{"formula": "WSn2S4Se2", "sg": "C2/m", "xc": "TM", "density of states within about 0.2 eV of the Fermi level [states/eV per atom]": 0.534}